Simulation summary

| crystal | symmetry | theory | density of electronic states g(E) within roughly 0.2 eV on either side of the Fermi level [states/eV per atom] |
|---|---|---|---|
| LaPtPb3 intermetallic | I4mm | DFT-PBEsol | 0.365 |